Computed values

HfN3NbZr (P3m1, #156), +4.5% uniaxial strain along [0001], other dimensions held by PBEsol => average nearest-neighbor distance ⟨dNN⟩ 2.251 angstrom, minimum first-shell distance around N 2.241 angstrom, longest N–X distance (X = first-shell neighbor) 2.327 angstrom